Task: estimate the r2SCAN on HSE06 geometries result for the N-H pair (N_O–H_i) in hafnium dioxide (Pca21) (charge -1, spin 1/2, on the O site with 3 Hf at a mean 2.10 Å, about C1 symmetry, nucleus: Hf with 7 O at 2.07 to 2.39 Å, 3.21 Å from the atom with the most spin) (remark: hardly checked against measurements for such a metal; this charge is never the stable one; the electron may be partly the host's own; the orbital term is left out, and may be large; the isotropic part lacks core polarization).
Answer: isotropic ¹⁷⁷Hf hyperfine coupling a -13.2 MHz and axial ¹⁷⁷Hf hyperfine coupling b (A∥ = a + 2b) 4.37 MHz